DFT results

HgNbO3 (P-1) was studied in r2SCAN+D4, where its lowest optical vibration equals 38 cm⁻¹, its highest vibration at Γ, with the longitudinal shift equals 847 cm⁻¹, its total width of the hyperbolic ranges equals 594 cm⁻¹ and its lowest polar vibration equals 38 cm⁻¹.

monoclinic Hf2Cl7 (#5) was studied in r2SCAN+rVV10, where its lowest optical vibration equals 36 cm⁻¹ and its highest vibration at Γ, with the longitudinal shift equals 382 cm⁻¹.

tetragonal Cs2SrBr4 (#122) was studied in r2SCAN+rVV10, where its lowest optical vibration equals -38 cm⁻¹ and its top vibration frequency equals 162 cm⁻¹.

orthorhombic Pb2SiSe4 (#62) was studied in r2SCAN+rVV10, where its lowest optical vibration equals -51 cm⁻¹ and its highest vibration at Γ, with the longitudinal shift equals 456 cm⁻¹.

Within r2SCAN+rVV10, AgScSe2 (P-3m1) is found to have a lowest optical vibration of 57 cm⁻¹, a highest vibration at Γ, with the longitudinal shift of 301 cm⁻¹ and a frequency of Ag in step with its own copies of 67 cm⁻¹.

Within r2SCAN+rVV10, orthorhombic Cs2PdAs2 (#63) is found to have a lowest optical vibration of 42 cm⁻¹ and a highest vibration at Γ, with the longitudinal shift of 290 cm⁻¹.

Within r2SCAN+rVV10, triclinic Li4Tl2BeCl12 (#1) is found to have a lowest optical vibration of 42 cm⁻¹, a highest vibration at Γ, with the longitudinal shift of 541 cm⁻¹, a total width of the hyperbolic ranges of 257 cm⁻¹ and a lowest polar vibration of 42 cm⁻¹.

Within r2SCAN+rVV10, monoclinic ScBr3Cl2 (#12) is found to have a lowest optical vibration of 50 cm⁻¹ and a highest vibration at Γ, with the longitudinal shift of 346 cm⁻¹.

Within r2SCAN+rVV10, rhombohedral Na4CaBi2 (#166) is found to have a lowest optical vibration of 49 cm⁻¹, a highest vibration at Γ, with the longitudinal shift of 212 cm⁻¹ and a frequency of Ca in step with its own copies of 133 cm⁻¹.

cubic KNiHg8 (#225) was studied in DFT-r2SCAN, where its lowest optical vibration equals -26 cm⁻¹ and its highest vibration at Γ, without the longitudinal shift equals 175 cm⁻¹.

Within r2SCAN+rVV10, rhombohedral TlScSe2 (#166) is found to have a lowest optical vibration of 48 cm⁻¹, a highest vibration at Γ, with the longitudinal shift of 296 cm⁻¹ and a total width of the hyperbolic ranges of 159 cm⁻¹.

Within r2SCAN+rVV10, Ba2SeCl2 (I4/mmm) is found to have a lowest optical vibration of 45 cm⁻¹ and a top vibration frequency of 212 cm⁻¹.